crystal & case & method & remark & principal ⁶⁷Zn hyperfine value (smallest in size) [MHz] & principal ⁶⁷Zn hyperfine value (middle in size) [MHz] & principal ⁶⁷Zn hyperfine value (largest in size) [MHz] \\
\hline
B4 zinc(II) oxide & Mg-Cu pair (Mg_{Zn}–Cu_{Zn}), charge 0, spin 1/2, about C1 symmetry, nucleus: Zn with 4 O at 1.96 to 1.99 Å, 3.17 Å from the atom with the most spin & HSE & the isotropic part lacks core polarization & -1.66 & -1.86 & -2.36 \\